crystal & symmetry & system & method & result \\
\hline
Al2AuBaGe & I4mm, No. 107 & - & HSE & density of states within about 0.2 eV of the Fermi level 0.239 states/eV per atom \\
AgPt2Sc4 (10-11) surface & R-3m, No. 166 & 7.9 Å film & r²SCAN & density of states within about 0.2 eV of the Fermi level 0.944 states/eV per atom \\
Cd2Pr & P6/mmm, No. 191 & - & LDA (VWN) & density of states within about 0.2 eV of the Fermi level 3.150 states/eV per atom; mean Fermi velocity 0.907 10⁵ m/s; spin polarisation near the Fermi level 84.70 %; largest spin moment on one atom 2.325 μB \\
NbGeAs (100) surface & P4/nmm, No. 129 & 5.3 Å film & r²SCAN & density of states within about 0.2 eV of the Fermi level 0.817 states/eV per atom \\